Simulation summary

With r2SCAN, we obtain for LaOs4B4 (P42/n) a formation energy of -0.4 eV/atom.
With r2SCAN, we obtain for Nd5CSe4 (C2/m) a bulk modulus of 77 GPa.
With r²SCAN+rVV10, we obtain for half-Heusler MgPtSb a volume of 21 Å³/atom.
With r2SCAN, we obtain for AcRh2Si2 (103) (I4/mmm) a surface energy of 1.2 J/m2.